[DFT-HSE06] ordered Hf0.5Zr0.5O2 in Pc, monoclinic, defect pair of interstitial O and a Ta dopant on a Hf site, ordered alloy, lowest-energy configuration for each charge state (remark: not checked against measurements): transition level above the valence band top at a hydrostatic volume change of -1.5% (+1/-1) = 2.130 eV, transition level above the valence band top at a hydrostatic volume change of +1.5% (+1/-1) = 2.153 eV, transition level above the valence band top at +2% biaxial strain in the (001) plane (+1/-1) = 2.162 eV, transition level above the valence band top at -1% strain under uniaxial stress along [100] (+1/-1) = 2.099 eV, transition level above the valence band top at +1% strain under uniaxial stress along [100] (+1/-1) = 2.175 eV
[HSE06 on r2SCAN geometries] Si3Ge in the P-4m2 structure with 6.25% substitution of Ge by Ti (7.5×10²⁰ cm⁻³), periodically doped ordered alloy, neutral impurities, r2SCAN cell parameters from before doping, excluding SOC (remark: not checked against measurements): mean energy of the Ti d level in the conduction band (above the valence band edge) = 1.74 eV, bottom of the Ti d level in the conduction band (above the valence band edge) = 1.16 eV, top of the Ti d level in the conduction band (above the valence band edge) = 2.31 eV, filling of the Ti d level in the conduction band = 0.0 %, share on Ti of the Ti d level in the conduction band = 49 %
[r2SCAN+rVV10] uncovered (111) face of iridium, band of the twist of CH2 bonded to two C (mixed with the bend of CH bonded to two C and Ru; wag of CH2 bonded to C and Ir; the lower in wavenumber of 2 such; one mode per cell) at the reacting site after the step Ru(EtCp)2 → C14H17Ru* + H* (Ru(EtCp)2 dissociates at a C-H bond of an ethyl's CH3), simulation cell of 1.0 nm² (remark: not checked against measurements; the product may have lower forms): infrared intensity (per cell, field normal to the surface) = 0.2 km/mol
[optB86b-vdW on r2SCAN geometries] molybdenum hemicarbide in Pbcn, orthorhombic, vacancy-mediated migration of Li, on the Mo site, paired with a V_Mo, axes a < c < b (remark: not checked against measurements): solute-vacancy binding energy (positive if they attract) = 0.32 eV
[DFT-HSE06] anatase (titanium(IV) oxide), Ni dopant on a Ti site, q = -1, S = 1/2, near-D2d symmetry: net spin on all the Ni atoms = 0.93 electrons, net spin on all the O atoms = 0.02 electrons, net spin on all the Ti atoms = 0.06 electrons
[ωB97M-V/C-PCM//B3LYP-D4] aqueous-phase reaction of F⁻ with SiF3-SiH2F (Si cluster model) that breaks the Si-Si bond, associative pathway, 3 additional explicit waters, etchant concentration 1 mol/L (remark: this method missed its lab check; the change with temperature is unreliable; rough, as its top isn't a saddle): log10 of the Eyring rate per bond in s⁻¹ (80 °C, 1 mol/L of etchant) = 1.0
[DFT-r2SCAN] α-Al2O3 in R-3c, F on O's site next to a vacancy of O, net spin 1 μB at charge 0 and 0 μB at charge -1 (remark: this method missed its lab check): transition level above valence band (0/-1) = 6.39 eV, transition level below conduction band (0/-1) = 0.76 eV
[binary-encounter-Bethe (BEB) theory on G0W0 levels//ωB97X-D3(BJ)] gaseous SbHMe, name: hydrido(methyl)antimony (remark: not checked against measurements): total electron-impact ionization cross section at 10 eV = 0.396 Å², total electron-impact ionization cross section at 12 eV = 1.21 Å², total electron-impact ionization cross section at 15 eV = 2.57 Å², total electron-impact ionization cross section at 20 eV = 4.77 Å², total electron-impact ionization cross section at 30 eV = 7.41 Å², total electron-impact ionization cross section at 50 eV = 8.88 Å²
[r2SCAN+rVV10 on r2SCAN geometries] Zr atom dissolved interstitially in amorphous Si3N4, cell average, taking the minimum-energy configuration from each cell (remark: not checked against measurements; a learned potential made the glass; the guest binds to a flaw of the glass in some cells): transition level above valence band (+4/+2) = 0.43 eV, transition level above valence band (+2/0) = 1.32 eV
[DD-r2SCAN] cadmium(II) telluride, Ta dopant on a Cd site, total magnetic moment 0 μB for q = +3 and 1 μB for q = +2: mass-weighted displacement ΔQ between the charge states (+3/+2) = 3.68 amu^½ Å, largest displacement of an atom between the charge states (+3/+2) = 0.09 Å
[DFT-PBEsol] scandium trialuminide in Pm-3m, cubic, randomly distributed Ge_Al substitutional defects, defect-to-lattice-site ratio 12.0:100, corresponding to 16% of the aluminum positions: density = 3.62 g/cm³, volume change from the perfect crystal with as many sites (uncertain by 0.5 points or more) = 0.0 %
[RPBE + defect scattering theory] NiSi2 in Fm-3m, Cl at a vacancy of Si near Si on Ni's site (remark: not checked against measurements; the real crystal may never be dilute in its defects): residual resistivity in the dilute limit = 32.7 μΩ cm per at.%
[LAK on r2SCAN geometries] amorphous In-Zn-O with In:Zn = 1:1, In atom (bonded to 5 O; 2.72 Å from the defect) at interstitial H (charge +1; as a hydroxyl; nearest metals Zn at 2.5 Å, Zn at 2.5 Å, Zn at 2.5 Å, In at 2.7 Å and In at 2.8 Å) (remark: such values missed their lab check, which had only other elements; a learned potential made the glass; includes a lasting rearrangement of the glass): quadrupole coupling C_Q of ¹¹⁵In = 199 MHz
[RPBE] CaF2-type cobalt disilicide, Y dopant on a Co site (remark: not checked against measurements): lowest principal value of the elastic dipole (positive if it expands the crystal) = 20.4 eV, middle principal value of the elastic dipole (positive if it expands the crystal) = 27.4 eV, highest principal value of the elastic dipole (positive if it expands the crystal) = 27.5 eV
[RPBE//rev-vdW-DF2] Al(C2H5)Cp adsorbed on Al-terminated D023-ZrAl3(110) (remark: the same calculation in rev-vdW-DF2 missed its lab check; some starts fell apart, so it may be short-lived): formation energy (against Al(s), CH4(g) and H2(g)) = 7.87 eV
[r2SCAN+rVV10] polar orthorhombic (Pca21) ZrO2 with S on 6.25% of the anion sites, no applied stress, Zr32O60S4 supercell, polarization reversed uniformly by way of the tetragonal phase (remark: the tetragonal structure is distorted): mean travel of the anions relative to the cations = 0.730 Å, effective charge of an anion over its travel = -1.95 e